Simulation summary

Crystal; Case; Functional; Remark; Result
(2×1)-reconstructed Si(100) surface with each dimer atom capped by one F; "surface Si atom (bonded to F and 2 Si, and to F of the adsorbate; 1.5 Å below the adsorbate-free surface's top heavy atom) beside reacted NF3 (split into N (on Si) and 3 × F (on Si)), coverage 0.85 per nm²"; PBEsol ΔSCF on r2SCAN+rVV10 geometries; other products may be lower; "Si 2p3/2 core ionization energy (relative to the vacuum level of the surface with no adsorbate, calibrated using one experimental peak) 107.59 eV; Si 2p3/2 relative binding energy (substrate line set to zero) 1.95 eV"
β-Si3N4(0001) with 6.0 NH2 and 6.0 NH per nm²; "Si atom (in Cl5H5HfN3Si2; bonded to 3 Cl and Si) of the adsorbed product of the step Hf-N-H* + Si2Cl6 → Hf-N-Si(SiCl3)Cl2* + HCl (earlier: HfCl4 binds at N-H and loses Cl as HCl, then NH3 replaces the grafted group's Cl with NH2, releasing HCl (three times); SiCl3 = trichlorosilyl), coverage 0.67 per nm²"; PBEsol ΔSCF on r2SCAN+rVV10 geometries; "its lab check passed, but had no case like this; the product may have lower forms"; "Si 2p3/2 core ionization energy (relative to the vacuum level of the surface with no adsorbate, calibrated using one experimental peak) 105.81 eV; Si 2p3/2 relative binding energy (substrate line set to zero) 1.26 eV"
bare (001) surface of C54-TiSi2; "surface Si atom (bonded to 4 Ti and Si, and to Ti of the adsorbate; level with the adsorbate-free surface's top heavy atom; one of 2 alike) beside intact adsorbed Ti(OiPr)4, coverage 0.64 per nm²"; PBEsol ΔSCF on r2SCAN+rVV10 geometries; "its lab check passed, but had no case like this; the thin slab distorts; the surface is metastable, as it has a lower form"; "BE(Si 2p3/2) relative to the Fermi edge with single-line experimental calibration 99.13 eV; Si 2p3/2 relative binding energy (substrate line set to zero) -0.03 eV"
θ-TaN(0001), with a full layer of NH in the places of the next N; "Si atom (in C3H9Si; bonded to 3 C, and to N of the surface) of the adsorbed product of the step N-H* + SiMe3(NMe2) → N-SiMe3* + HNMe2, coverage 1.12 per nm²"; r2SCAN ΔSCF on r2SCAN+rVV10 geometries; "its lab check passed, but had no case like this; an idealized termination; the program warned about the relaxation's electronic state; the slab is probably too thin, so it may be 0.4 eV off; the product may have lower forms; the hole is probably overscreened in this small cell"; BE(Si 2p3/2) relative to the Fermi edge with single-line experimental calibration 100.41 eV
NiSi(010) (clean surface, Pnma indexing, b = shortest axis); "surface Si atom (bonded to 4 Ni and Si, and to Cl and W of the adsorbate; 0.1 Å above the adsorbate-free surface's top heavy atom) beside intact adsorbed WCl5, coverage 0.89 per nm²"; r2SCAN ΔSCF on r2SCAN+rVV10 geometries; "its lab check passed, but had no case like this; the thin slab distorts; the surface is metastable, as it has a lower form; at best metastable, as a reacted form is lower"; "BE(Si 2p3/2) relative to the Fermi edge with single-line experimental calibration 100.03 eV; Si 2p3/2 relative binding energy (substrate line set to zero) 0.46 eV; initial-state contribution to the substrate-referenced silicon 2p3/2 binding-energy shift 0.36 eV; core-hole screening contribution to the Si 2p3/2 BE shift relative to the substrate signal 0.10 eV"
amorphous HfO2 with 6.7 F per nm²; Si atom (bonded to 4 Cl) of intact adsorbed SiCl4, coverage 0.84 per nm²; r2SCAN ΔSCF on r2SCAN+rVV10 geometries; "its lab check passed, but had no case like this; one small patch, and a learned potential made the glass; the surface is metastable, as it has a lower form; at best metastable, as a reacted form is lower"; Si 2p3/2 core ionization energy (relative to the vacuum level of the surface with no adsorbate, calibrated using one experimental peak) 110.06 eV
bare CoSi2(111) slab whose topmost trilayer is Si–Co–Si; "surface Si atom (bonded to 3 Co and 3 Si, and to Cl of the adsorbate; 0.1 Å below the adsorbate-free surface's top heavy atom) beside reacted GaCl3 (split into Cl2Ga (on Co and Si) and Cl (on Co and Si)), coverage 0.91 per nm²"; PBEsol ΔSCF on r2SCAN+rVV10 geometries; "its lab check passed, but had no case like this; other products may be lower"; "BE(Si 2p3/2) relative to the Fermi edge with single-line experimental calibration 99.65 eV; Si 2p3/2 relative binding energy (substrate line set to zero) 0.08 eV"
bare 4H-SiC(11-20); "surface Si atom (bonded to 3 C, and to Cl of the adsorbate; 0.1 Å below the adsorbate-free surface's top heavy atom) beside intact adsorbed SiMe3Cl, coverage 0.93 per nm²"; PBEsol ΔSCF on r2SCAN+rVV10 geometries; "its lab check passed, but had no case like this; at best metastable, as a reacted form is lower"; "Si 2p3/2 core ionization energy (relative to the vacuum level of the surface with no adsorbate, calibrated using one experimental peak) 105.86 eV; Si 2p3/2 relative binding energy (substrate line set to zero) 0.30 eV"
a-SiO2 with F coverage of 4.1 nm⁻²; "surface Si atom (bonded to 4 O, and to N of the adsorbate; 1.2 Å below the adsorbate-free surface's top heavy atom) beside intact adsorbed Hf(NEtMe)4, coverage 0.69 per nm²"; PBEsol ΔSCF on r2SCAN+rVV10 geometries; "its lab check passed, but had no case like this; one small patch, and a learned potential made the glass; the surface is metastable, as it has a lower form"; "Si 2p3/2 core ionization energy (relative to the vacuum level of the surface with no adsorbate, calibrated using one experimental peak) 108.77 eV; Si 2p3/2 relative binding energy (substrate line set to zero) -0.48 eV"
chlorine-passivated Si0.5Ge0.5(100)-2×1 surface (one Cl on each dimer atom); "surface Si atom (bonded to Cl and 2 Ge, and to F of the adsorbate; 1.2 Å below the adsorbate-free surface's top heavy atom) beside reacted F2 (split into 2 × F (on Si)), coverage 0.82 per nm²"; PBEsol ΔSCF on r2SCAN+rVV10 geometries; "one random arrangement of the alloy; other products may be lower"; "Si 2p3/2 core ionization energy (relative to the vacuum level of the surface with no adsorbate, calibrated using one experimental peak) 106.97 eV; Si 2p3/2 relative binding energy (substrate line set to zero) 1.61 eV"
clean (100)-oriented TiN surface; Si atom (bonded to 4 O, and to N of the surface) of intact adsorbed Si(OEt)4, coverage 0.86 per nm²; r2SCAN ΔSCF on r2SCAN+rVV10 geometries; "its lab check passed, but had no case like this; the hole is probably overscreened in this small cell"; BE(Si 2p3/2) relative to the Fermi edge with single-line experimental calibration 103.15 eV